First-principles data

Within rev-vdW-DF2, Ge on Sn's site beside a vacancy of S in free-standing monolayer 1T-SnS2 (remark: not checked against measurements) is found to have a pairing energy for neutral defects (positive means attraction) of 0.34 eV.
Iridium divacancy in iridium in Fm-3m was studied in RPBE (remark: not checked against measurements), where its pairing energy for 2 × Ir vacancy (positive means attraction) equals 0.02 eV.
Ti–vacancy pair on the Si sublattice in pentatitanium trisilicide in P6_3/mcm was studied in DFT (PBEsol) (remark: not checked against measurements), where its pairing energy for Si vacancy and Ti on Si's site (positive means attraction) equals 0.31 eV.
Within RPBE, Al–vacancy pair on the Rh sublattice in rhodium aluminide in Pm-3m (remark: not checked against measurements) is found to have a pairing energy for Rh vacancy and Al on Rh's site (positive means attraction) of 0.14 eV.
Within RPBE, V_Al–V_Mo complex in MoAl5 in R-3c (remark: not checked against measurements) is found to have a pairing energy for Al vacancy and Mo vacancy (positive means attraction) of 0.06 eV.
Within DFT (r2SCAN), aluminum divacancy in aluminium in Fm-3m (remark: not checked against measurements) is found to have a pairing energy for 2 × Al vacancy (positive means attraction) of 0.01 eV.
Within rev-vdW-DF2, vacancy–impurity complex Sb_B–V_N in 2D h-BN (free-standing monolayer) (remark: depends on the cell's size; not checked against measurements) is found to have a pairing energy for neutral defects (positive means attraction) of 3.46 eV.
Within rev-vdW-DF2, W on Mo's site beside O on S's site in free-standing monolayer 2H-MoS2 (remark: not checked against measurements) is found to have a pairing energy for neutral defects (positive means attraction) of 0.06 eV.
Within DFT (PBEsol), Zr-Si divacancy in ZrSi in Cmcm (remark: not checked against measurements) is found to have a pairing energy for Si vacancy and Zr vacancy (positive means attraction) of 0.61 eV.
Ni–vacancy pair on the Al sublattice in Al3Ni2 in P-3m1 was studied in DFT (r2SCAN) (remark: not checked against measurements; its lowest form is Ni vacancy plus 2 × Ni on Al's site), where its pairing energy for Ni vacancy and 2 × Ni on Al's site (positive means attraction) equals 0.67 eV.
Within DFT (PBEsol), Sc–vacancy pair on the Al sublattice in scandium trialuminide in Pm-3m (remark: not checked against measurements) is found to have a pairing energy for Al vacancy and Sc on Al's site (positive means attraction) of 0.02 eV.
Ru–vacancy pair on the Al sublattice in Al3Ru2 in I4/mmm was studied in DFT (r2SCAN) (remark: not checked against measurements; its lowest form is Ru vacancy plus 2 × Ru on Al's site; uses lower magnetic states in which it wasn't relaxed), where its pairing energy for Ru vacancy and 2 × Ru on Al's site (positive means attraction) equals 2.03 eV.
Cl_S–V_S complex with both defects in the same S plane of free-standing monolayer 2H-WS2 was studied in r2SCAN+rVV10 (remark: not checked against measurements), where its pairing energy for neutral defects (positive means attraction) equals 0.54 eV.
Within rev-vdW-DF2, (Ta_MoV_Se) pair in suspended monolayer 2H-MoSe2 (remark: not checked against measurements) is found to have a pairing energy for neutral defects (positive means attraction) of 0.05 eV.
Os-Al divacancy in Os2Al3 in I4/mmm was studied in DFT (r2SCAN) (remark: not checked against measurements; uses lower magnetic states in which it wasn't relaxed), where its pairing energy for Al vacancy and Os vacancy (positive means attraction) equals 0.98 eV.
V_Al–V_Ti complex in TiAl2 in Cmmm (with the a axis shorter than b) was studied in RPBE (remark: not checked against measurements), where its pairing energy for Al vacancy and Ti vacancy (positive means attraction) equals 0.09 eV.
Within RPBE, V_Hf–V_Si complex in hafnium disilicide in Cmcm (remark: not checked against measurements) is found to have a pairing energy for Si vacancy and Hf vacancy (positive means attraction) of -0.33 eV.
Within DFT (r2SCAN), Al–vacancy pair on the Zr sublattice in AlZr3 in Pm-3m (remark: not checked against measurements) is found to have a pairing energy for Zr vacancy and Al on Zr's site (positive means attraction) of 0.14 eV.
V_Pt–V_Si complex in diplatinum silicide in I4/mmm was studied in DFT (PBEsol) (remark: not checked against measurements), where its pairing energy for Si vacancy and Pt vacancy (positive means attraction) equals -0.01 eV.
N on Te's site beside a vacancy of Te across the layer in free-standing monolayer 2H-MoTe2 was studied in rev-vdW-DF2 (remark: not checked against measurements), where its pairing energy for neutral defects (positive means attraction) equals 1.14 eV.
V_Ca–V_Si complex in calcium monosilicide in Cmcm was studied in DFT (PBEsol) (remark: not checked against measurements), where its pairing energy for Si vacancy and Ca vacancy (positive means attraction) equals 0.64 eV.
vanadium on W's site beside O on Se's site in free-standing monolayer 2H-WSe2 was studied in hybrid DFT (HSE06) (remark: not checked against measurements), where its pairing energy for neutral defects (positive means attraction) equals 0.18 eV.
Within rev-vdW-DF2, a vacancy of S beside a vacancy of S across the layer in free-standing monolayer SnS (puckered) (remark: not checked against measurements) is found to have a pairing energy for neutral defects (positive means attraction) of 0.10 eV.
Within DFT (PBEsol), Ni on Si's site paired with one Si vacancy in NiSi in Pnma (remark: not checked against measurements; its lowest form is Ni vacancy plus 2 × Ni on Si's site) is found to have a pairing energy for Ni vacancy and 2 × Ni on Si's site (positive means attraction) of 1.46 eV.
Within r2SCAN+rVV10, Sb on In's site beside a vacancy of Se in free-standing monolayer InSe (remark: not checked against measurements) is found to have a pairing energy for neutral defects (positive means attraction) of 1.25 eV.
Mo–vacancy pair on the Si sublattice in trimolybdenum silicide in Pm-3n was studied in DFT (PBEsol) (remark: not checked against measurements), where its pairing energy for Si vacancy and Mo on Si's site (positive means attraction) equals 0.01 eV.
Si–vacancy pair on the Hf sublattice in dihafnium silicide in I4/mcm was studied in DFT (r2SCAN) (remark: not checked against measurements), where its pairing energy for Hf vacancy and Si on Hf's site (positive means attraction) equals 0.79 eV.
Within rev-vdW-DF2, a same-side Se divacancy in free-standing single-layer 1T-ZrSe2 (remark: depends on the cell's size; not checked against measurements) is found to have a pairing energy for neutral defects (positive means attraction) of -0.24 eV.
a vacancy of As beside a vacancy of As in free-standing monolayer arsenene (buckled honeycomb) was studied in hybrid DFT (HSE06) (remark: depends on the cell's size; not checked against measurements), where its pairing energy for neutral defects (positive means attraction) equals 1.79 eV.
Si on Ru's site paired with one Ru vacancy in RuSi in Pm-3m was studied in DFT (r2SCAN) (remark: not checked against measurements; may depend on the cell's size), where its pairing energy for Ru vacancy and Si on Ru's site (positive means attraction) equals 0.49 eV.
Within RPBE, Al on Cu's site paired with one Cu vacancy in Cu3Al in Pmmn (with the a axis shorter than b) (remark: not checked against measurements) is found to have a pairing energy for Cu vacancy and Al on Cu's site (positive means attraction) of 0.03 eV.
Within DFT (r2SCAN), Al on Mo's site paired with one Mo vacancy in Mo3Al in Pm-3n (remark: not checked against measurements) is found to have a pairing energy for Mo vacancy and Al on Mo's site (positive means attraction) of 0.68 eV.